tetragonal ZrTaC2 (space group P4/nmm), 2/2 SL
functional: DFT-PBEsol
crystallographic density Dx: 10.45 g/cm^3
nearest-neighbor distance averaged over all atoms: 2.216 Å
unit-cell parameter a: 3.217 Å
c: 9.094 Å
mean separation ⟨d⟩ between zirconium and its 6 closest neighbors: 2.298 Å
mean separation ⟨d⟩ between tantalum and its 6 closest neighbors: 2.251 Å

SrPbW2O8 (space group I-4)
functional: DFT-PBEsol
crystallographic density Dx: 7.461 g/cm^3
nearest-neighbor distance averaged over all atoms: 1.928 Å
unit-cell parameter a: 5.444 Å
c: 11.87 Å
mean separation ⟨d⟩ between lead and its 8 closest neighbors: 2.602 Å
mean separation ⟨d⟩ between strontium and its 8 closest neighbors: 2.582 Å